Calculated properties

KNaMo3O10 [Pnma] | r2SCAN+U | net magnetization: 0.0 μB per atom
Co1 Mn1 Pt2 [P2/m, no. 10] | DFT (r2SCAN) | net magnetization: 0.0 μB per atom
In1 Na3 O3 [P1̄, no. 2] | hybrid DFT (HSE06) | net magnetization: 0.0 μB per atom
B8 Pt2 Ti5 [P3̄m1, no. 164] | DFT (r2SCAN) | net magnetization: 0.0 μB per atom
TaW8 [R-3] | DFT (r2SCAN) | net magnetization: 0.0 μB per atom
Li1 Ni2 Tb2 [P4/mbm, no. 127] | DFT (r2SCAN) (remark: 4f moments left out) | net magnetization: 0.0 μB per atom
As2 Ni4 U1 [P4₂/mnm, no. 136] | DFT (r2SCAN) | net magnetization: 0.0 μB per atom
Ag1 Hf1 Se6 Ti2 [P3̄1m, no. 162] | DFT (r2SCAN) | net magnetization: 0.0 μB per atom
Cu1 Mn1 S2 [C2/m, no. 12] | DFT (r2SCAN) | net magnetization: 1.0 μB per atom
Co1 Ni2 [P3̄m1, no. 164] | DFT (r2SCAN) | net magnetization: 1.1 μB per atom
Ho6Ir5 [Immm] | DFT (r2SCAN) (remark: 4f moments left out) | net magnetization: 0.0 μB per atom
Ni4 Pt2 W3 [Immm, no. 71] | revTPSS | net magnetization: 0.0 μB per atom
Ga1 Ge1 Li3 Se5 [Pna2₁, no. 33] | DFT (r2SCAN) | net magnetization: 0.0 μB per atom
O6 Pr1 Sb1 Sr2 [P2₁/c, no. 14] | DFT (r2SCAN) (remark: 4f moments left out) | net magnetization: 0.0 μB per atom
Cd3 Pt5 [Pmmm, no. 47] | DFT (r2SCAN) | net magnetization: 0.0 μB per atom
O40 Pb7 Pd1 Ti16 [Amm2, no. 38] | r2SCANh | net magnetization: 0.0 μB per atom
Ga1 Lu5 Te4 [C2/m, no. 12] | r2SCAN+rVV10 | net magnetization: 0.0 μB per atom
Fe17 O48 P11 V2 [P1, no. 1] | r2SCAN+U | net magnetization: 0.0 μB per atom
Ca1 Ga2 O4 [Cmcm, no. 63] | DFT (r2SCAN) | net magnetization: 0.0 μB per atom
Be2 Ga1 Ge2 N5 [C222₁, no. 20] | DFT (r2SCAN) | net magnetization: 0.0 μB per atom
Ge1 Mg2 O6 Ti1 [R3, no. 146] | DFT (r2SCAN) | net magnetization: 0.0 μB per atom
As4 Ga3 Li1 Zn1 [I222, no. 23] | HSEsol | net magnetization: 0.0 μB per atom
Ca2 Fe2 N3 [C2/m, no. 12] | DFT (r2SCAN) | net magnetization: 0.0 μB per atom
C3 Hf3 N1 Zr1 [Pm3̄m, no. 221] | DFT (r2SCAN) | net magnetization: 0.0 μB per atom
As4 Sc3 Zr1 [Pm3̄m, no. 221] | DFT (r2SCAN) | net magnetization: 0.0 μB per atom
Bi2Sc2In2S9 [P21/m] | r2SCAN+rVV10 | net magnetization: 0.0 μB per atom
face-centered cubic Th | DFT (r2SCAN) | net magnetization: 0.0 μB per atom
Fe7 In1 O28 P8 [P1, no. 1] | r2SCAN+U | net magnetization: 0.0 μB per atom
O16 Si5 Tl12 [I23, no. 197] | DFT (r2SCAN) | net magnetization: 0.0 μB per atom
MnPd3Cd2 [P2/m] | DFT (r2SCAN) | net magnetization: 0.0 μB per atom
Te1 Th3 [Cmcm, no. 63] | DFT (r2SCAN) | net magnetization: 0.0 μB per atom
NbMo6S8 [P-1] | DFT (r2SCAN) | net magnetization: 0.0 μB per atom